PaCa3N4 in P2/c
functional: r2SCAN
absolute value of the spin moment μS at the N site (SOC included): 0.16 μB
net μ_spin (SOC): 0.88 μB per formula unit

AuMnO3 in P21/m
functional: r2SCAN+U
absolute value of the spin moment μS at the Mn site (SOC included): 3.29 μB

PuNaRbS3 in P21/m
functional: r2SCAN+rVV10
absolute value of the spin moment μS at the Pu site (SOC included): 3.78 μB
net μ_spin (SOC): 3.86 μB per formula unit

Ir2Co8Fe in C2/m
functional: r2SCAN
absolute value of the spin moment μS at the Fe site (SOC included): 3.02 μB
absolute value of the spin moment μS at the Co site (SOC included): 1.99 μB
absolute value of the spin moment μS at the Ir site (SOC included): 0.68 μB
net μ_spin (SOC): 19.32 μB per formula unit

SnNbFe2 in Fm-3m
functional: r2SCAN
absolute value of the spin moment μS at the Fe site (SOC included): 2.14 μB

MoU3Cs2O12 in R-3m
functional: r2SCAN+U
absolute value of the spin moment μS at the Mo site (SOC included): 1.03 μB
net μ_spin (SOC): 1.96 μB per formula unit

Ag2UBr6 in R-3
functional: r2SCAN+U
absolute value of the spin moment μS at the U site (SOC included): 1.86 μB
net μ_spin (SOC): 1.90 μB per formula unit

FeTa3P6O24 in R3
functional: r2SCAN+U
absolute value of the spin moment μS at the Fe site (SOC included): 4.11 μB
net μ_spin (SOC): 5.00 μB per formula unit

Rh4TiLa2Sb3 in P-4m2
functional: r2SCAN
absolute value of the spin moment μS at the Ti site (SOC included): 0.70 μB
net μ_spin (SOC): 1.73 μB per formula unit

NpBaCs2F8 in I-4m2
functional: r2SCAN+U
absolute value of the spin moment μS at the Np site (SOC included): 2.54 μB
net μ_spin (SOC): 2.88 μB per formula unit

Ti2ZrSb3 in Pmc21
functional: r2SCAN
absolute value of the spin moment μS at the Zr site (SOC included): 0.27 μB
absolute value of the spin moment μS at the Ti site (SOC included): 0.88 μB
net μ_spin (SOC): 2.73 μB per formula unit

MnHgK2Cl6 in P-1
functional: r2SCAN+U+rVV10
absolute value of the spin moment μS at the Mn site (SOC included): 4.45 μB

ZnTi2HfN in P4/mmm
functional: r2SCAN
absolute value of the spin moment μS at the Ti site (SOC included): 0.26 μB
net μ_spin (SOC): 0.97 μB per formula unit

IrCaO3 in R-3
functional: r2SCAN
absolute value of the spin moment μS at the Ir site (SOC included): 0.40 μB

MnAcCsSe3 in Cmcm
functional: r2SCAN+rVV10
absolute value of the spin moment μS at the Mn site (SOC included): 4.20 μB

AmOS in Cmce
functional: r2SCAN
absolute value of the spin moment μS at the Am site (SOC included): 5.23 μB

UAgCsTe3 in Cmcm
functional: r2SCAN+rVV10
absolute value of the spin moment μS at the U site (SOC included): 2.05 μB

PtCoZrMg in F-43m
functional: r2SCAN
absolute value of the spin moment μS at the Co site (SOC included): 1.61 μB

Co4NiIr4 in I4/mmm
functional: r2SCAN
absolute value of the spin moment μS at the Co site (SOC included): 1.94 μB

IrCrGaO6 in P42nm
functional: r2SCAN+U
absolute value of the spin moment μS at the Cr site (SOC included): 2.10 μB
absolute value of the spin moment μS at the Ir site (SOC included): 0.26 μB

InMnYTe3 in P21/m
functional: r2SCAN+rVV10
absolute value of the spin moment μS at the Mn site (SOC included): 4.23 μB

GaPt15Mn4 in P4/mmm
functional: r2SCAN
absolute value of the spin moment μS at the Mn site (SOC included): 4.05 μB
net μ_spin (SOC): 18.18 μB per formula unit

PdBaIO6 in C2
functional: r2SCAN
absolute value of the spin moment μS at the Pd site (SOC included): 0.54 μB

MnRa2Cl6 in P21/c
functional: r2SCAN+U+rVV10
absolute value of the spin moment μS at the Mn site (SOC included): 4.47 μB